Simulation summary

At the SevenNet-l3i5 (machine-learned potential) level, SrAl$_{2}$HfO$_{6}$ [P4/mmm] shows a modulus of rigidity (Hill average) of 115.2 GPa, a Hill-averaged Young's modulus of 287.0 GPa, an elastic stiffness constant C$_{11}$ of 311.7 GPa, an elastic stiffness constant C$_{12}$ of 146.5 GPa, an elastic stiffness constant C$_{13}$ of 106.2 GPa and an elastic stiffness constant C$_{33}$ of 352.0 GPa.
According to EAM (force field), TaW [Pm-3m] has a modulus of rigidity (Hill average) of 103.2 GPa, a Hill-averaged Young's modulus of 271.1 GPa, an elastic stiffness constant C$_{11}$ of 352.4 GPa, an elastic stiffness constant C$_{12}$ of 188.1 GPa, an elastic stiffness constant C$_{44}$ of 120.1 GPa and a ν$_{H}$ of 0.314.
At the PET-MAD-S 1.6 (machine-learned potential) level, TiNbSi$_{4}$ [P2$_{1}$/m] shows a modulus of rigidity (Hill average) of 93.43 GPa, a Hill-averaged Young's modulus of 229.7 GPa, a ν$_{H}$ of 0.230, an isotropic aggregate V$_{P}$ of 7.402 km/s, a transverse elastic wave velocity in the polycrystal of 4.385 km/s and a Debye characteristic temperature from elastic data of 594.1 K.
According to DFT (PBE), otavite (cadmium carbonate) has a modulus of rigidity (Hill average) of 31.85 GPa, a Hill-averaged Young's modulus of 85.40 GPa, an elastic stiffness constant C$_{11}$ of 163.8 GPa, an elastic stiffness constant C$_{12}$ of 83.52 GPa and an elastic stiffness constant C$_{13}$ of 64.97 GPa.